{"formula": "CaFe15InSi15O48", "sg": "P1", "xc": "r2SCAN+U", "cell volume per atom [Å^3/atom]": 11.1}
{"formula": "Mg-Pt-Au compound Mg7Pt23Au4", "sg": "Cmmm, orthorhombic", "case": "(010)-oriented surface", "xc": "r2SCAN", "surface formation energy [J m⁻²]": 1.07}
{"formula": "Mg31HgSe31 (magnesium mercury selenide)", "sg": "P4mm, tetragonal", "xc": "r2SCAN+rVV10", "crystallographic density D_x [g cm⁻³]": 4.37, "energy relative to competing phases [meV atom⁻¹]": 27, "atomisation energy per atom [eV atom⁻¹]": 3.65}
{"formula": "Li2ZnPtTi2O8", "sg": "P2_12_12_1, orthorhombic", "case": "(010)-oriented surface", "xc": "the study of adsorption in HSE06 (starting from r2SCAN's structures)", "HSE06 adsorption energy of H2O [eV]": -1.16, "HSE06 adsorption energy of NH3 [eV]": -1.81, "ΔE_ad(H2O) − ΔE_ad(NH3) from hybrid DFT (HSE06) [eV]": 0.65}